Q: What does rev-vdW-DF2 give for ordered Hg0.5Zn0.5S (P-3m1, trigonal)?
A: The lowest optical phonon at the zone centre (negative if imaginary) is 18.59 cm⁻¹.

Task: estimate the PBE result for LaAgOTe (P3m1, trigonal).
Answer: lowest optical phonon at the zone centre (negative if imaginary) 47.52 cm⁻¹

Q: What does PBEsol give for MoP (P-6m2) (-2.4% uniaxial strain along [0001], other dimensions held)?
A: The lowest optical phonon at the zone centre (negative if imaginary) is 430.3 cm⁻¹.

Task: estimate the PBE+D3(BJ) result for 1T-HfSe2 (P-3m1).
Answer: lowest optical phonon at the zone centre (negative if imaginary) 97.55 cm⁻¹

Q: What does MACE-MPA-0 (machine-learned potential) give for BaSrZrGeO6 (F-43m, cubic)?
A: The lowest optical phonon at the zone centre (negative if imaginary) is 43.01 cm⁻¹.

Q: What does rev-vdW-DF2 give for CdI2-type PtSe2?
A: The lowest optical phonon at the zone centre (negative if imaginary) is 161.7 cm⁻¹.

Q: What does PBEsol give for hcp Tl (remark: doubtful: the k-mesh, or the interpolation on it, may be too coarse)?
A: The lowest optical phonon at the zone centre (negative if imaginary) is 31.65 cm⁻¹.

Q: What does PET-OMat-S (machine-learned potential) give for Ti3MoAl8 (Imm2, orthorhombic)?
A: The lowest optical phonon at the zone centre (negative if imaginary) is 101.9 cm⁻¹.

Q: What does PBEsol give for a sheet of WSSe (+3% uniaxial strain in its plane, at right angles to a shortest lattice vector)?
A: The lowest optical phonon at the zone centre (negative if imaginary) is 107.6 cm⁻¹.

Q: What does PET-OMat-S (machine-learned potential) give for CuAuBr2 (R-3m, rhombohedral)?
A: The lowest optical phonon at the zone centre (negative if imaginary) is -54.33 cm⁻¹.

Task: estimate the PBE result for Ge2ZrTiO6 (I4mm) (remark: doubtful: it relaxed to a cell whose proportions differ from the given one's by over 8%).
Answer: lowest optical phonon at the zone centre (negative if imaginary) -168.0 cm⁻¹

Q: What does SevenNet-l3i5 (machine-learned potential) give for TlIn2P3 (P3m1, trigonal) (+3% uniaxial strain parallel to [1-100])?
A: The lowest optical phonon at the zone centre (negative if imaginary) is 44.46 cm⁻¹.

Task: estimate the PBEsol result for B3Sb2As (Imm2, orthorhombic) ((001) plane strained biaxially by +0.75%).
Answer: lowest optical phonon at the zone centre (negative if imaginary) 122.7 cm⁻¹

Q: What does PBEsol give for PbOSe (P213)?
A: The lowest optical phonon at the zone centre (negative if imaginary) is 51.94 cm⁻¹.

Q: What does PET-OMAD-S (machine-learned potential) give for AgCuCl2 (P3m1)?
A: The lowest optical phonon at the zone centre (negative if imaginary) is 26.44 cm⁻¹.

Task: estimate the PBEsol result for ordered Cd0.25Hg0.75S (P3m1, trigonal).
Answer: lowest optical phonon at the zone centre (negative if imaginary) 23.01 cm⁻¹

Q: What does PET-OMAD-S (machine-learned potential) give for InGa2P3 (P3m1, trigonal) (-3.6% (11-20) biaxial strain, out-of-plane dimension fixed)?
A: The lowest optical phonon at the zone centre (negative if imaginary) is 41.38 cm⁻¹.

Q: What does MACE-MPA-0 (machine-learned potential) give for ZrZn2Al (P4/mmm)?
A: The lowest optical phonon at the zone centre (negative if imaginary) is 120.0 cm⁻¹.

Task: estimate the rev-vdW-DF2 result for ZnCl2 (R-3m, rhombohedral).
Answer: lowest optical phonon at the zone centre (negative if imaginary) 119.5 cm⁻¹

Q: What does LDA give for LaRu4P12 (Im-3, cubic)?
A: The lowest optical phonon at the zone centre (negative if imaginary) is 96.91 cm⁻¹.

Q: What does PBEsol give for NaPSeTe (R3m, rhombohedral)?
A: The lowest optical phonon at the zone centre (negative if imaginary) is 93.43 cm⁻¹, the mean electronic relative permittivity is 19.62 and the long-wavelength refractive index (mean over directions) is 4.430.

Task: estimate the PBE result for CoSn2 (I4/mcm, tetragonal) ((001) plane strained biaxially by +3%).
Answer: lowest optical phonon at the zone centre (negative if imaginary) 80.76 cm⁻¹

Q: What does MACE-MPA-0 (machine-learned potential) give for Ba3Au2O6 (I4/mmm)?
A: The lowest optical phonon at the zone centre (negative if imaginary) is 45.24 cm⁻¹.

Task: estimate the PET-OMat-S (machine-learned potential) result for cubic perovskite PbSnO3 (Pm-3m) (on the lattice of CaSnO3).
Answer: lowest optical phonon at the zone centre (negative if imaginary) -106.3 cm⁻¹

Q: What does PBEsol give for wurtzite MgO?
A: The lowest optical phonon at the zone centre (negative if imaginary) is 190.3 cm⁻¹, the mean electronic relative permittivity is 3.058, the long-wavelength refractive index (mean over directions) is 1.749 and the birefringence (extraordinary less ordinary index) is 0.031.
As measured, MgO (cubic, Fm-3m) has an electronic permittivity of 2.964. As measured, MgO (periclase, Fm-3m) has a refractive index of 1.74 (visible light).

Task: estimate the PBE result for cadmoselite (CdSe).
Answer: lowest optical phonon at the zone centre (negative if imaginary) 34.53 cm⁻¹

Q: What does PET-OMat-S (machine-learned potential) give for NbSi2C3 (I-4m2)?
A: The lowest optical phonon at the zone centre (negative if imaginary) is 167.9 cm⁻¹.

Task: estimate the GFN1-xTB (tight binding) result for Ru (P63/mmc, hexagonal).
Answer: lowest optical phonon at the zone centre (negative if imaginary) 85.71 cm⁻¹

Task: estimate the PBE result for NbCu (P-6m2, hexagonal).
Answer: lowest optical phonon at the zone centre (negative if imaginary) 115.5 cm⁻¹

Q: What does PBE give for ordered Ge0.5Si0.5O2 (I-4, tetragonal)?
A: The lowest optical phonon at the zone centre (negative if imaginary) is 144.6 cm⁻¹, the mean electronic relative permittivity is 2.474, the long-wavelength refractive index (mean over directions) is 1.573 and the birefringence (extraordinary less ordinary index) is 0.013.

Q: What does PBEsol give for ordered Sn0.5Si0.5O2 (Cmmm, orthorhombic)?
A: The lowest optical phonon at the zone centre (negative if imaginary) is 134.1 cm⁻¹.

Q: What does PBE give for L12 La3In?
A: The lowest optical phonon at the zone centre (negative if imaginary) is 41.05 cm⁻¹.